Task: estimate the r2SCAN on r2SCAN+rVV10 geometries result for a free-standing (110) film of 3 cation layers cut from monoclinic (P21/c) ZrO2 (bare) (remark: not checked against measurements).
Answer: E_surf (mean of both faces) 1.80 J/m², energy with respect to the bulk monoclinic (P21/c) phase 1443.7 meV per cation and magnitude of the vacuum-level step across the film 0.10 eV

Q: What does PBEsol on r2SCAN+rVV10 geometries give for a free-standing (100) slab of polar orthorhombic (Pca21) Hf0.5Zr0.5O2 with 6 cation layers (P ∥ c, alternating Hf/Zr planes, 2×1 cell, clean) (remark: not checked against measurements)?
A: The E_surf (mean of both faces) is 1.51 J/m², the energy with respect to the bulk monoclinic (P21/c) phase is 455.3 meV per cation, the ΔE_bulk of the parent phase relative to the m-phase (P21/c) is 55.2 meV per cation and the electron potential energy in vacuum outside the positive polar surface minus that outside the negative one is -0.65 eV.

Q: What does one-shot HSE06 on r2SCAN+rVV10 orbitals and geometries give for a T-phase (P42/nmc) HfO2 (112) film with 8 layers of metal ions and vacuum on both sides (indexed with a = 3.6 Å, b = 3.6 Å, c = 5.2 Å, (2×1) surface cell, unpassivated) (remark: not checked against measurements; it may have no barrier to the lower form; only metastable)?
A: The E_surf (mean of both faces) is 1.65 J/m² and the energy with respect to the bulk monoclinic (P21/c) phase is 623.9 meV per cation.